DFT results

Within HSE06-D3(BJ)//r2SCAN+rVV10, the etch step (*Si)2(*SiF)SiF + HF(g) → (*Si)2SiF2 + *SiHF (HF breaking the Si-Si dimer bond; biaxially strained by +2%) on Si(100)-2×1 with the dangling bond of every dimer atom saturated by one F (periodic slab with a lateral area of 1.23 nm²) (remark: r2SCAN+rVV10 missed its lab check on barriers) is found to have an E(TS) − E(adsorbed reactants) of 1.47 eV, a ΔE‡ measured from the separated reactants of 1.25 eV, a reverse barrier height of 2.75 eV and an overall energy barrier (largest rise from any state to a later one) of 1.47 eV. Within HSE06-D3(BJ)//r2SCAN+rVV10, the reaction O-H* + SiH2(NHtBu)2 → O-SiH2(NHtBu)* + tBuNH2 (first ligand exchange) on silanol-terminated SiO2(101) in the α-cristobalite structure, αOH = 4.9 OH/nm² (single silanols only) (1.63 nm² slab cell) (remark: r2SCAN+rVV10 missed its lab check on barriers) is found to have a surface reaction barrier from the adsorbed reactant, E_act of 0.39 eV, an apparent barrier referenced to separated reactants of -0.82 eV, a backward barrier from the adsorbed products of 0.95 eV and an effective energy barrier including the desorption step (largest climb from any state to any later state) of 0.52 eV.